Within r2SCAN, neodymium tantalum oxide (Nd3TaO7) [Cmcm] is found to have a C11 of 282 GPa, a C12 of 97.6 GPa, a C13 of 125 GPa, a C22 of 195 GPa, a C23 of 53.5 GPa and a C33 of 286 GPa.
Within r²SCAN+rVV10, potassium promethium samarium selenide (K2PmSmSe4) [P2/m] is found to have a formation enthalpy of -2.0 eV atom⁻¹.
titanium rhodium germanide (Ti6RhGe2) [P-62m] was studied in r2SCAN, where its average partial charge on titanium by Bader partitioning equals 1.04 e, its average partial charge on rhodium by Bader partitioning equals -2.46 e and its average partial charge on germanium by Bader partitioning equals -1.89 e.
Within r2SCAN, intermetallic Nb2Pd9Ga [P4/mmm] is found to have an imaginary part of the dielectric constant due to interband transitions at 3 eV of 25 and an imaginary part of the dielectric constant due to interband transitions at 5 eV of 6.9.
intermetallic RhPt3Cu2 [P4/mmm] was studied in r2SCAN, where its unscreened intraband plasma energy equals 6.28 eV, its smallest principal Drude plasma energy ħω_p equals 5.44 eV, its localised surface plasmon Q factor (−ε1/ε2) for 633 nm light equals 0.69, its percentage of solar radiation absorbed by an opaque slab equals 26 %, its visible light transmission (VLT) through a 10 nm film equals 20 % and its hyperbolic bandwidth equals 0.00 eV.
scandium gallium germanide (Sc2GaGe) [P2_1/m] was studied in r2SCAN, where its imaginary part of the dielectric constant due to interband transitions at 0.5 eV equals 29, its imaginary part of the dielectric constant due to interband transitions at 0.75 eV equals 29, its imaginary part of the dielectric constant due to interband transitions at 1 eV equals 19, its imaginary part of the dielectric constant due to interband transitions at 1.25 eV equals 13, its imaginary part of the dielectric constant due to interband transitions at 1.5 eV equals 14 and its imaginary part of the dielectric constant due to interband transitions at 2 eV equals 12.
intermetallic Ti3Mo2In [P4/mmm] was studied in r2SCAN, where its average interband ε₂ between 800 and 2500 nm equals 33.
intermetallic Nb2CoRh [P4/mmm] was studied in r2SCAN, where its logarithmic volume derivative of the magnetic moment equals 2.55 and its bulk modulus under hydrostatic loading equals 199 GPa.
Within r2SCAN, cesium mercury fluoride (Cs3Hg2F7) [I4/mmm] is found to have an average electron effective mass of 0.55 m_0.
Within r2SCAN, CaEu2SbO6 [P2_1/c] is found to have a shortest Sb–O distance of 1.98 Å, a shortest Ca–O distance of 2.28 Å and a shortest Eu–O distance of 2.37 Å.
Within r²SCAN+rVV10 shifted to the HSE06 gap, K3TaPo2Se2 [Fmm2] is found to have a zero-frequency electronic refractive index of 2.34, a high-frequency relative permittivity of 5.46, a n(589 nm) of 2.74, a Δn(λ → ∞) of 0.155, a birefringence value (Δn) at λ = 589 nm of 0.480 and a direct absorption onset at α = 1 μm⁻¹ of 1.96 eV.
ZnP3O9 [Cc] was studied in r2SCAN (remark: metallic, and in good metals electrons carry most of the heat), where its B/G equals 1.40, its longitudinal speed of sound equals 5.05 km s⁻¹, its S-wave velocity VS equals 3.05 km s⁻¹, its vm equals 3.38 km s⁻¹, its Debye temperature TD equals 434 K and its glass limit of κ_lat equals 1.2 W/m·K.
Within r²SCAN + spin-orbit coupling, Ag2MgSiS4 [I-42m] is found to have a bandgap (r2SCAN, SOC included) of 1.98 eV.
Within r2SCAN, Ca8PdSn2 [C2/m] is found to have an optical absorption per unit volume of a small spherical particle in water between 400 and 700 nm of 24 μm²/μm³ and an optical absorption per unit volume of a small spherical particle in water between 700 and 1350 nm of 7.2 μm²/μm³.
Ba4PdAu2 [C2/m] was studied in r2SCAN, where its resistivity–mean free path product along the worst axis equals 47.9 ×10⁻¹⁶ Ω m².
Within r2SCAN, intermetallic FeNi6Cu [P4/mmm] is found to have an average partial charge on iron by Bader partitioning of 0.53 e, an average partial charge on nickel by Bader partitioning of -0.09 e and an average partial charge on copper by Bader partitioning of 0.03 e.